Calculated properties

[DFT (r2SCAN)] orthorhombic Sr2Zn4AlGaGe2 [Amm2, No. 38]: lowest optical phonon at the zone centre (negative if imaginary) = 67.04 cm⁻¹